Calculated properties

r²SCAN+rVV10 gives HfCl4 adsorbed on a full inhibitor layer of butanethiol (bound by BuSH + NH2* → C4H9S* + NH3; 3.8 per nm²), less one molecule per cell, on amino-functionalized HfO$_2$(001) (monoclinic phase, μ-NH$_2$ coverage 3.8/nm², μ-OH coverage 3.8/nm²) (1.06 nm² cell) (remark: the slab has a lower form) a shortest distance from the molecule's Cl to the surface's Hf of 2.79 Å, a minimum Hf(molecule)–S(inhibitor) distance of 2.68 Å, a shortest distance from the molecule's Hf to the surface's O of 2.19 Å, a height of the precursor Hf atom above the topmost heavy atom of the undisturbed layer of -2.3 Å and a q$_{Bader}$ of the adsorbed molecule of -0.12 e.